Calculated properties

2H delafossite AgAlO2 was studied in r²SCAN, where its r2SCAN-BTE phonon thermal conductivity at 300 K, maximised over all directions equals 44.73 W/m-K and its r2SCAN isotope effect P = (κ_pure − κ_nat)/κ_nat on the lattice thermal conductivity at 300 K equals 1.47 %.
Within r²SCAN, BaTi4O9 (space group Pmmn) is found to have a r2SCAN-BTE phonon thermal conductivity at 300 K, maximised over all directions of 3.53 W/m-K.